Q: What does r2SCAN give for Hf$_{4}$BCS$_{2}$ [P2/m]?
A: The (ρλ)_max (worst transport axis) is 50.1 ×10⁻¹⁶ Ω m².

Task: estimate the r2SCAN result for Sr2PtCu3 [Pmm2].
Answer: average Sr Bader charge 1.38 e, average Pt Bader charge -1.31 e and average Cu Bader charge -0.48 e

Q: What does r2SCAN give for Na2Hf(PO4)2 [P-3]?
A: The nearest-neighbour bond length d(P–O) is 1.50 Å, the nearest-neighbour bond length d(Hf–O) is 2.07 Å and the nearest-neighbour bond length d(Na–O) is 2.21 Å.

Task: estimate the r²SCAN+U result for SrAg2MnV2O8 [C2/c].
Answer: elastic stiffness C46 4.5 GPa

Task: estimate the r2SCAN result for AuCu$_{5}$ [Amm2].
Answer: copper 3d occupation number per atom 9.8, E$_{F}$-referenced center of mass of the occupied Cu 3d partial DOS -2.82 eV, gold 5d occupation number per atom 9.7 and E$_{F}$-referenced center of mass of the occupied Au 5d partial DOS -5.26 eV

Task: estimate the r2SCAN result for CuPdNiLa$_{2}$ [P2$_{1}$/m].
Answer: lanthanum 5d occupation number per atom 2.3, E$_{F}$-referenced center of mass of the occupied La 5d partial DOS -2.19 eV, lanthanum 4f occupation number per atom 0.2, E$_{F}$-referenced center of mass of the occupied La 4f partial DOS -1.94 eV, nickel 3d occupation number per atom 8.9 and E$_{F}$-referenced center of mass of the occupied Ni 3d partial DOS -1.87 eV

Task: estimate the r2SCAN result for Fe6Zn2C [P4/mmm].
Answer: nearest-neighbour bond length d(Fe–C) 1.91 Å, shortest Fe–Fe distance 2.46 Å and nearest-neighbour bond length d(Fe–Zn) 2.57 Å

Q: What does r2SCAN give for ordered Ba$_{0.5}$Sr$_{0.5}$Mg [P4/mmm]?
A: The atomic volume is 39.4 Å3/atom.

Q: What does r2SCAN give for orthorhombic Bi3IrO7 [Cmcm, orthorhombic]?
A: The logarithmic volume derivative of the magnetic moment is 3.74 and the B is 150 GPa.

Task: estimate the r2SCAN result for Pb(SCN)Cl [Pnma].
Answer: elastic stiffness C44 16.8 GPa, elastic stiffness C55 12.8 GPa and elastic stiffness C66 16.9 GPa

Q: What does r2SCAN give for Al$_{2}$Cu$_{4}$ZrCa [P-6m2]?
A: The bulk elastic modulus is 82 GPa.

Q: What does r2SCAN give for TiMnGe [Pnma]?
A: The titanium 3d density of states at the Fermi energy per eV per titanium atom is 0.36, the manganese 3d density of states at the Fermi energy per eV per manganese atom is 0.21, the germanium 4s density of states at the Fermi energy per eV per germanium atom is 0.003 and the germanium 4p density of states at the Fermi energy per eV per germanium atom is 0.039.